Compound & Symmetry & Case & Theory & Remark & Classical thermal barrier for electron capture from the 1D configuration-coordinate model, starting charge state 0 [eV] & Nonradiative electron capture barrier in the Marcus approximation, charge state 0 before capture [eV] \\
\hline
monoclinic hafnium(IV) oxide & P21/c & Ca_{Hf}-V_{O} complex, 3-coordinate O site, mean O–Hf bond length 2.08 Å, spin-only moments 0 μB (charge 0) and 1 μB (charge -1), charge -1 in a higher-lying local minimum & hybrid DFT (HSE06) & such barriers missed their lab check, and real ones can be far lower & 0.00 & 0.00 \\